## CdHg2ZnTe4 [R3m], neutral Hg-on-Zn antisite, 32-atom cell, from the pure elements
r2SCAN results
ΔE$_{f}$: 0.61 eV

## YMn4Al8 [I4/mmm]
LAK results
density of electronic states g(E) within roughly 0.4 eV on either side of the Fermi level: 0.550 states/eV per atom

## Li3BaNb4O12 [Im-3], Au substituting for Li, 1 in 6
HSE06 results
density of electronic states g(E) within roughly 0.4 eV on either side of the Fermi level: 0.126 states/eV per atom

## Sr$_{3}$SiCl$_{2}$ [C2/m], tellurium-on-chlorine substitution, 1 out of 10
HSE06 results
calculated largest eigenvalue gap in the neighborhood of the Fermi level: 0.353 eV
calculated E$_{gap}$ (HOMO-LUMO): 0.000 eV

## ZnRh$_{2}$Sr, film, in (11$\bar{2}$0) orientation,, about 11 Å thick, orientation given in the ordered crystal's axes, with iridium in place of the outermost rhodium
HISS results
work function Φ: 3.73 eV

## Al$_{5}$InP$_{6}$ [C222], neutral phosphorus vacancy (next to 4 Al), periodic cell with 24 atoms
revTPSS results
total spin moment per cell: 0.998 Bohr magnetons
largest local magnetic moment (spin contribution): 0.064 Bohr magnetons

## Zn$_{2}$Pt$_{7}$Ca$_{3}$ [C2/m], cadmium-on-zinc substitution, 1 out of 6
MACE-MPA-0 (machine-learned potential) results
substitution energy: 0.87 eV

## Co$_{7}$Rh$_{5}$ [P3m1]
PET-OMat-S (machine-learned potential) results
G$_{VRH}$: 105.7 GPa
Hill-averaged Young's modulus: 261.3 GPa
elastic stiffness coefficient c$_{11}$: 322.3 GPa
elastic stiffness coefficient c$_{12}$: 92.27 GPa
elastic stiffness coefficient c$_{13}$: 78.72 GPa
elastic stiffness coefficient c$_{33}$: 341.0 GPa

## potassium ditungstate (K$_{2}$W$_{2}$O$_{7}$) [P2$_{1}$/c], (010)-oriented surface, 6.9-Å-thick slab
PBEsol results
E$_{vac}$ − E$_{CBM}$: 3.38 eV

## Mg2ZrTi, (110) film, about 8 Å thick, with Li for the outermost Mg
PBEsol results
average nearest-neighbor distance: 2.874 Å
thickness t measured between outermost atomic centres: 6.610 Å
minimum distance d$_{min}$ from a substitution site to any atom in the rest of the slab: 2.966 Å

## AuNiPdTi [I$\bar{4}$m2], (100)-oriented surface, 7.7-Å-thick slab
r2SCAN results
density of electronic states g(E) within roughly 0.2 eV on either side of the Fermi level: 0.874 states/eV per atom

## Pd4CuAl3 [P4/mmm], neutral Al vacancy (14-fold site), 32-atom cell
r2SCAN results
density of electronic states g(E) within roughly 0.4 eV on either side of the Fermi level: 0.332 states/eV per atom

## MgCd6HgTe8 [Pm], Bi substituting for Te (site 7 of 8), 1 in 16
r2SCAN+rVV10 results
remark: doubtful: the moment doesn't fit the electron count, so bands are partly filled on this k-mesh
total spin moment per cell: 0.778 Bohr magnetons
largest local magnetic moment (spin contribution): 0.230 Bohr magnetons

## Bi$_{2}$Sb$_{2}$S$_{3}$Se$_{3}$ [Pmc2$_{1}$], 2D form, 1 layer thick
rVV10 results
remark: doubtful
E$_{vac}$ − E$_{CBM}$: 4.86 eV

## delafossite CoPdO$_{2}$, tungsten-on-cobalt substitution, dopant: W, 14.3%
LDA results
density of electronic states g(E) within roughly 0.4 eV on either side of the Fermi level: 0.522 states/eV per atom

## Sn$_{6}$Se$_{4}$S [C2]
PET-OMAD-S (machine-learned potential) results
bulk modulus K: 40 GPa

## silver thioarsenate (Ag$_{3}$AsS$_{4}$) [Pmn2$_{1}$]
MS0 results
remark: doubtful: it includes the strain energy of another functional's geometry
enthalpy of formation: -0.08 eV per atom

## BiGa$_{8}$Se$_{7}$ [Aem2], large pair separation
r2SCAN+D3(BJ) results
minimum distance between the two bismuth atoms: 6.867 Å

## MgZnO2, (001) film, about 12 Å thick ({110} on the underlying cubic axes), with Sn for the outermost Zn
LDA results
work function Φ: 4.28 eV

## Zr$_{2}$CuSb$_{3}$ [P$\bar{4}$m2], tin-on-antimony substitution (8-fold site), 1 out of 12
r2SCAN results
density of electronic states g(E) within roughly 0.4 eV on either side of the Fermi level: 0.528 states/eV per atom

## Y$_{2}$C$_{3}$N$_{6}$ [C2/m], lutetium-on-yttrium substitution, 1 out of 8
HSE06 results
remark: doubtful: the cell isn't fully relaxed
calculated largest eigenvalue gap in the neighborhood of the Fermi level: 3.607 eV
calculated E$_{gap}$ (HOMO-LUMO): 3.607 eV

## TiMo4 [R-3m], (0001) surface, 18.1 Å film
EAM (force field) results
surface energy σ: 2.76 J m⁻²

## Sr3SSe2 [Immm], (010) surface, 9.2 Å film
WC results
ionization energy: 4.14 eV

## H6AsNO4 [I-42d], S substituting for N, 1 in 4
r2SCAN results
remark: doubtful: the cell's symmetry or starting geometry may have kept it from a lower structure
substitution energy: 4.24 eV

## Zr$_{5}$Mg$_{4}$ [I4/mmm]
PBEsol results
density of electronic states g(E) within roughly 0.2 eV on either side of the Fermi level: 1.030 states/eV per atom
G$_{VRH}$: 32.16 GPa
Hill-averaged Young's modulus: 83.57 GPa
elastic stiffness coefficient c$_{11}$: 138.5 GPa
elastic stiffness coefficient c$_{12}$: 20.48 GPa
elastic stiffness coefficient c$_{13}$: 53.87 GPa

## InFeTi$_{2}$ [P4/mmm], (110)-oriented surface, 6.1-Å-thick slab
LDA results
density of electronic states g(E) within roughly 0.2 eV on either side of the Fermi level: 1.109 states/eV per atom

## In$_{5}$NP$_{4}$ [R3m], (11$\bar{2}$0)-oriented surface, 8.1-Å-thick slab
vdW-DF3-opt2 results
remark: doubtful: it includes the strain energy of another functional's geometry
surface energy σ: 0.64 J m⁻²

## SnHf$_{8}$ [I4/mmm], (101)-oriented surface, 7.8-Å-thick slab
LDA results
remark: doubtful: it includes the strain energy of another functional's geometry
surface energy σ: 2.10 J m⁻²

## SnInCu [F$\bar{4}$3m], (110)-oriented surface, 8.9-Å-thick slab
r2SCAN results
surface energy σ: 0.62 J m⁻²

## ordered ZnSe$_{0.5}$Te$_{0.5}$ [P3m1], neutral zinc vacancy (site 6 of 8), relative to the pure elements, supercell of 48 atoms
r2SCAN results
ΔE$_{f}$: 2.25 eV

## SnGa$_{2}$ZnN$_{4}$ [I$\bar{4}$], neutral zinc-on-tin antisite defect, relative to the pure elements, supercell of 40 atoms
SevenNet-l3i5 (machine-learned potential) results
ΔE$_{f}$: 2.14 eV

## W$_{2}$Ti$_{2}$N$_{3}$ [I4/mmm], neutral native tungsten interstitial, relative to the pure elements, supercell of 35 atoms
PBEsol results
ΔE$_{f}$: 9.76 eV